Within r2SCAN, a thin (110)-oriented layer of TiV₂ (ca. 9 Å thick, outermost titanium exchanged for hafnium) is found to have an electronic DOS in a window of about ±0.2 eV centered on the Fermi energy of 1.458 states/eV per atom.

Within rev-vdW-DF2, the (100) facet of PbTe₃ (space group P4/nmm, No. 129) (13.4 Å slab) is found to have an electronic DOS in a window of about ±0.2 eV centered on the Fermi energy of 0.163 states/eV per atom.

A (10-11) film of VB2 (about 8 Å thick) was studied in mBEEF, where its electronic DOS in a window of about ±0.2 eV centered on the Fermi energy equals 0.311 states/eV per atom.

The (110) facet of TiVCrMn (space group P4mm, No. 99) (4.1 Å slab) was studied in r2SCAN (remark: doubtful: the cells may be in different spin or electronic states, so their differences needn't come from the stated change), where its electronic DOS in a window of about ±0.2 eV centered on the Fermi energy equals 1.272 states/eV per atom.

The (110) facet of ScCrO₄ (space group I4₁/amd, No. 141) (7.2 Å slab) was studied in PBEsol, where its electronic DOS in a window of about ±0.2 eV centered on the Fermi energy equals 0.520 states/eV per atom, its degree of spin polarisation around E_F equals 95.47 % and its maximum local spin moment equals 1.324 μ_B.

Within r2SCAN+rVV10, the (110) facet of NiPS (space group Pca2₁, No. 29) (7.7 Å slab) is found to have an electronic DOS in a window of about ±0.2 eV centered on the Fermi energy of 0.420 states/eV per atom.

Within PBEsol, the (100) facet of Ta₆CrRu (space group I4/mmm, No. 139) (4.5 Å slab) is found to have an electronic DOS in a window of about ±0.2 eV centered on the Fermi energy of 1.397 states/eV per atom.

Within v2-sregTM, the (10-10) surface of HgBi2 (space group P-3m1) (3.9 Å film) is found to have an electronic DOS in a window of about ±0.2 eV centered on the Fermi energy of 0.478 states/eV per atom.

The (112̄0) facet of Y₂SiSe (space group R3̄m, No. 166) (6.1 Å slab) was studied in HSE06, where its electronic DOS in a window of about ±0.2 eV centered on the Fermi energy equals 0.630 states/eV per atom.

The (100) facet of AgCu₃ (space group P4/nmm, No. 129) (8.2 Å slab) was studied in r2SCAN, where its electronic DOS in a window of about ±0.2 eV centered on the Fermi energy equals 0.317 states/eV per atom.

A two-dimensional (2D) nanosheet of Zr₃VS₈ (space group R3̄m, No. 166) (layer count 2) was studied in rVV10, where its electronic DOS in a window of about ±0.2 eV centered on the Fermi energy equals 0.381 states/eV per atom, its degree of spin polarisation around E_F equals 99.18 % and its maximum local spin moment equals 1.009 μ_B.

The (001) facet of MnFeB₃ (space group Cmcm, No. 63) (5.9 Å slab) was studied in PBEsol, where its electronic DOS in a window of about ±0.2 eV centered on the Fermi energy equals 0.562 states/eV per atom, its degree of spin polarisation around E_F equals -25.52 % and its maximum local spin moment equals 2.220 μ_B.

Within HSE06, the (010) facet of Nb₃W₃Mo₂ (space group Immm, No. 71) (9.0 Å slab) is found to have an electronic DOS in a window of about ±0.2 eV centered on the Fermi energy of 0.486 states/eV per atom.

Within HSE06, the (001) facet of NiAu₆Cu₅ (space group Immm, No. 71) (17.9 Å slab) is found to have an electronic DOS in a window of about ±0.2 eV centered on the Fermi energy of 0.253 states/eV per atom.

Within optPBE-vdW, the (112̄0) facet of La₂Rh (space group R3̄m, No. 166) (10.6 Å slab) is found to have an electronic DOS in a window of about ±0.2 eV centered on the Fermi energy of 1.018 states/eV per atom.

Within PBEsol, a thin (001)-oriented layer of AuBi (ca. 12 Å thick, outermost gold exchanged for copper) is found to have an electronic DOS in a window of about ±0.2 eV centered on the Fermi energy of 0.405 states/eV per atom.